Calculated properties

Formula & Space group & System & Functional & Remark & Surface energy [J/m²] \\
\hline
LiAgSb & F-43m & (210) surface & DFT-r2SCAN & - & 0.56 \\
RhPt (01$\bar{1}$2) surface & R$\bar{3}$m & - & DFT-r2SCAN & - & 1.92 \\
WC-type VN & P-6m2 & (20-21) surface & DFT-r2SCAN & - & 3.25 \\
Mg$_{4}$B$_{6}$O$_{13}$ (110) surface & I$\bar{4}$3m & - & DFT-r2SCAN & - & 1.35 \\
GeSiO$_{4}$ (010) surface & Cmmm & - & DFT-r2SCAN & - & 1.38 \\
CaY$_{2}$O$_{4}$ (211) surface & Fd$\bar{3}$m & - & DFT-r2SCAN & may be polar & 1.49 \\
CdIn (112) surface & P4/mmm & - & r²SCAN+rVV10 & - & 0.61 \\
BeAl$_{3}$ (211) surface & Pm$\bar{3}$m & - & DFT-PBEsol & - & 1.13 \\
AgCuGa2O4 & P-6m2 & (21-30) surface & DFT-r2SCAN & - & 1.09 \\
NaAgIn2Se4 & P2/m & (111) surface & r²SCAN+rVV10 & - & 0.42 \\
half-Heusler LiMgP & F-43m & (111) surface & r²SCAN+rVV10 & may be polar & 0.91 \\
Ca4LaBiTa2O12 & P1 & (101) surface & DFT-r2SCAN & - & 1.20 \\
AuSiAs (01$\bar{1}$5) surface & R3m & - & DFT-r2SCAN & may be polar & 0.75 \\
Sc3Os3Ge2B & P-6 & (11-21) surface & DFT-r2SCAN & - & 1.93 \\
Hf$_{2}$ON$_{2}$ (10$\bar{1}$0) surface & P$\bar{3}$c1 & - & DFT-r2SCAN & - & 2.00 \\
RbTlCu2Ge2S6 & P4cc & (100) surface & DFT-r2SCAN & - & 0.16 \\
Ta$_{16}$CuGa$_{7}$C$_{4}$ (10$\bar{1}$4) surface & R3m & - & DFT-r2SCAN & - & 2.58 \\
La7Ti8O24 & R32 & (11-20) surface & DFT-r2SCAN & - & 1.30 \\
SrCaHgGe (112) surface & P4/nmm & - & DFT-r2SCAN & - & 0.68 \\
AlGe2Si2As & P3m1 & (11-22) surface & DFT-r2SCAN & may be polar & 1.21 \\
BeSi5C4N2 & P-4m2 & (001) surface & DFT-r2SCAN & may be polar & 4.97 \\
TlNbI$_{3}$Br$_{2}$Cl (211) surface & P1 & - & r²SCAN+rVV10 & - & 0.14 \\
MgZn$_{4}$S$_{5}$ (100) surface & I$\bar{4}$ & - & r²SCAN+rVV10 & - & 0.87 \\
CrF$_{2}$ (100) surface & P4$_{2}$/mnm & - & DFT-r2SCAN & - & 0.21 \\